Simulation summary

Formula	Space group	System	Functional	Remark	Result
PO2	Im-3, #204	-	rVV10	without LO-TO splitting	top optical phonon 1375 cm-1
VNaI3	P63/mmc, #194	-	r2SCAN	not the ground state	net moment 0.6 μB/atom
Sc2Ti6O	P-3m1, #164	-	r2SCAN	-	volume 17 Å³/atom
Ga5P4Sb	Imm2	+1% biaxial strain in the (100) plane, other dimensions held	mBEEF	-	mean in-plane stress, positive in tension 1.541 GPa
NiWO4	P2/c	+1.5% biaxial strain in the (100) plane	HSE06	not the ground state	longest distance from W to its first shell of neighbours 2.126 Å; strain normal to the (100) plane -1.397 %
Li2RbAs	Fm-3m, #225	-	r2SCAN	-	volume 22 Å³/atom
SnCdNa2STe3	Cm, #8	constrained to the Na2ZnSnSTe3 lattice	HSE06	-	theoretical smallest direct gap 1.327 eV
SrSbAsO6	P312, #149	-	PBEsol	-	shear modulus (Hill average) 52.84 GPa; Young's modulus (Hill average) 136.1 GPa; elastic constant C11 246.4 GPa; elastic constant C12 109.6 GPa; elastic constant C13 53.51 GPa